First-principles data

* B2NP in R3m, +0.75% biaxial strain in the (0001) plane: r2SCAN meta-GGA energy relative to the unstrained cell 1.635 meV/atom, mean in-plane stress, positive in tension 3.934 GPa
* InN (indium nitride) in F-43m, uniaxial [111] strain of +2.4%, laterally clamped: DFT-LDA energy relative to the unstrained cell 6.567 meV/atom, uniaxial stress, positive in tension 6.026 GPa